Simulation summary

- pristine (010) facet of Pnma NiSi (smallest lattice constant b), surface Ni atom (bonded to 4 Si, and to C and Zn of the adsorbate; 0.2 Å above the adsorbate-free surface's top heavy atom) beside reacted ZnMe2 (split into CH3Zn (on Ni and Si) and CH3 (on Si)), at a coverage of 0.89/nm²: r2SCAN on r2SCAN+rVV10 geometries (remark: the thin slab distorts; the surface is metastable, as it has a lower form; other products may be lower) Bader charge of Ni (ground state) -0.36 e, Bader charge of Ni (with the core hole, counting its charge) 0.01 e
- clean NiAl(110) surface, surface Ni atom (bonded to 6 Al and 4 Ni, and to C of the adsorbate; 0.1 Å below the adsorbate-free surface's top heavy atom; one of 2 alike) beside reacted GaMe3 (split into C2H6Ga (on Ni) and CH3 (on Al and Ni)), at a coverage of 1.08/nm²: r2SCAN on r2SCAN+rVV10 geometries (remark: other products may be lower) Bader charge of Ni (ground state) -1.30 e, Bader charge of Ni (with the core hole, counting its charge) -0.53 e